DFT results

1. In4Ga2P3As3 in P3m1, external pressure of 4 GPa: DFT-HSE06 (remark: without LO-TO splitting) highest zone-center phonon 391 cm⁻¹
2. HfNi2Si2 in I4/mmm: DFT (LDA) lowest optical phonon at the zone centre (negative if imaginary) 143.6 cm⁻¹
3. BBr3 in P63/m, at 1 GPa: rVV10 computed smallest direct gap 3.574 eV
4. Zr2ZnGa3 in R-3m: DFT-r2SCAN density of states within about 0.2 eV of the Fermi level 0.479 states/eV per atom, Drude plasma energy (mean over directions) 2.555 eV, Drude plasma energy (in the basal plane) 2.631 eV, Drude plasma energy (along c) 2.396 eV, resistivity times mean free path, ρλ (mean over directions) 24.84 10⁻¹⁶ Ω m², resistivity times mean free path, ρλ (in the basal plane) 23.83 10⁻¹⁶ Ω m²
5. Ge3SeTe2 in Immm: BLYP (remark: doubtful: the gap is so narrow that the bands may be inverted) electron effective mass 0.09 electron masses
6. MgMn2Au2Sn in Imm2: SevenNet-0 (machine-learned potential) (remark: not the ground state; doubtful: the cell and its end members may not have kept one structure) energy of mixing from MgMn4Sn and MgAu4Sn in the F-43m structure -14.60 meV/atom
7. Sn2ZnO2Cl2 in C2/m: DFT-r2SCAN (remark: doubtful: it includes the strain energy of another functional's geometry) formation energy -1.38 eV per atom
8. CoPt4Zn in P4/mmm: WC computed band gap 0.00 eV
9. Ga3Sn in Pm-3m: DFT-HSE06 formation energy 0.11 eV per atom
10. TiNb2Al9 in Fmmm, external pressure of 7.5 GPa: LDA (VWN) density of states within about 0.4 eV of the Fermi level 0.277 states/eV per atom
11. LuGaTe3 in Cmc21: PET-OMat-S+D3(BJ) (machine-learned potential) formation energy -0.78 eV per atom
12. Ca2In3GaTe8 in Pm, +3.6% biaxial strain in the (010) plane: BLYP energy relative to the unstrained cell 10.97 meV/atom, mean in-plane stress, positive in tension 1.183 GPa
13. ScSb2S4Br in C2/m: DFT-PBEsol (remark: doubtful: it relaxed to a cell whose proportions differ from the given one's by over 8%) bulk modulus 27 GPa
14. GaBNP in P3m1, external pressure of 2 GPa: DFT-r2SCAN volume 11.7 Å³ per atom
15. GeSe2 in I4/mcm, on the lattice of PbSe2: DFT-PBEsol (remark: doubtful: differences from other cells or methods may come from unequal k-meshes, smearings or other settings) lowest optical phonon at the zone centre (negative if imaginary) -124.4 cm⁻¹
16. Be2Zn3S2Te3 in R3m: DFT-HSE06 computed smallest direct gap 1.589 eV, hole mass (harmonic mean over directions) 0.326 m_e